r²SCAN run on N_O in a stack of (010)-oriented m-HfO₂ between (001)-oriented TiN electrodes, 2.1 angstrom from the electrode's outer atomic plane at interface no. 1, bonding partners 3 Hf and 1 Ti, 9.4×10¹³ per square centimetre (remark: one site in one model; includes another atom's leaving its site) finished: number of electrons the electrode gains from the defect, from Bader analysis = -0.36, shortest bond distance from the N atom, to a neighboring Ti = 1.9 Å, charge state of the N atom by Bader charge partitioning = -1.57 e
r²SCAN run on interstitial F in a stack of monoclinic HfO2(001) between Ti3AlC(001) electrodes, 2.0 Å from the electrode's outer plane at interface 1, 7.5×10¹³ per cm² (remark: one site in one model) finished: number of electrons the electrode gains from the defect, from Bader analysis = -0.52, shortest bond distance from the F atom, to a neighboring Al = 2 Å, charge state of the F atom by Bader charge partitioning = -0.92 e
PBEsol run on Al on Hf's site in a stack of amorphous HfO2 between Pt(111) electrodes, 3.1 Å from the electrode's outer plane at interface 1, in the amorphous HfO2, at a site bonded to 6 O, 9.9×10¹³ per cm² (remark: one site in one model) finished: number of electrons the electrode gains from the defect, from Bader analysis = -0.38, charge state of the Al atom by Bader charge partitioning = 2.54 e
LAK run on interstitial nitrogen in an amorphous Al₂O₃ stack between TiN(001) electrodes, enriched by 5.2 O per nm², N = 8.6×10¹³ cm⁻², 1.0 Å from the electrode's outermost plane at interface 1 (remark: one site in one model; includes another atom's leaving its site) finished: number of electrons the electrode gains from the defect, from Bader analysis = -1.36, charge state of the N atom by Bader charge partitioning = -1.01 e